Computed values

Calculations on HfZrTiN₃ (#44) (-3% biaxial strain in the (001) plane) with DFT (PBE) yield a density of states within about 0.2 eV of the Fermi level of 0.374 states/eV per atom, an energy relative to the unstrained cell of 34.50 meV/atom and a mean in-plane stress, positive in tension of -17.02 GPa.
Calculations on TlBi (#221) (at 1 GPa) with DFT (PBEsol) yield a lattice constant a of 3.859 Å, a density of 11.95 g/cm³, a mean distance to the nearest neighbour of 3.342 Å, a shortest distance from Bi to its first shell of neighbours of 3.342 Å, a longest distance from Bi to its first shell of neighbours of 3.342 Å and a change in volume of -2.015 %. Measurements on TlBi (CsCl type, Pm-3m) at ambient pressure find a = 3.98 Å.